Formula  System  Theory  Remark  Shortest adsorbate–surface S–Y distance [Å]  Shortest S-H···F hydrogen bond length, from adsorbate H to acceptor F [Å]  Largest change in S-H bond length on adsorption [Å]
H$_2$S on the fluorinated (111) surface of bixbyite Y$_2$O$_3$ carrying 3.1 bridging F atoms per nm²  molecularly adsorbed at 0.52 per nm²  r²SCAN+rVV10  at best metastable, as a reacted form is lower in r2SCAN+rVV10  3.02  1.97  0.021